Simulation summary

1. YNbO₄ (yttrium niobate) [#13]: optB86b-vdW (remark: doubtful: it includes the strain energy of another functional's geometry) energy of formation -3.34 eV/atom
2. PtSiS₃ [#12]: hybrid DFT (HSE06) (remark: doubtful: it includes the strain energy of another functional's geometry) energy of formation -0.67 eV/atom
3. LiSrCuCl3F3 [P1]: SevenNet-0 (machine-learned potential) (remark: not the ground state) energy of formation -2.00 eV/atom
4. Sc₆Ir₃RuTl₂ [#107]: DFT (r2SCAN) energy of formation -0.83 eV/atom
5. ZrZn₂Ga [#139]: r2SCAN+SOC energy of formation -0.24 eV/atom
6. Au3Ni [P63/mmc]: DFT (r2SCAN) energy of formation 0.11 eV/atom
7. AlIn₃PAsSb₂ [#8]: DFT (r2SCAN) energy of formation -0.31 eV/atom
8. TiPtNiZn [#119]: DFT (r2SCAN) energy of formation -0.68 eV/atom
9. MoRu [#51]: hybrid DFT (HSE06) energy of formation 0.10 eV/atom
10. CaWO₄ (calcium tungstate) [#13]: DFT (r2SCAN) energy of formation -2.85 eV/atom; vs experimental value: CaWO4 (I41/a): formation enthalpy -2.8418 eV/atom (single crystal, 298 K)
11. Mg₂BeSe₃ [#9]: r2SCAN+D3(BJ)-ATM energy of formation -1.25 eV/atom
12. Na₂Mg₂AsSb [#99]: DFT (PBEsol) energy of formation -0.56 eV/atom
13. Zn₄Pt₂InAl [#187]: DFT (LDA) energy of formation -0.36 eV/atom
14. HfAgCu4 [F-43m]: DFT (r2SCAN) energy of formation -0.15 eV/atom
15. SrPtCuZn [R3m]: DFT (PBEsol) energy of formation -0.45 eV/atom
16. Cs2TaOBr5 [I4mm]: DFT (LDA) energy of formation -2.08 eV/atom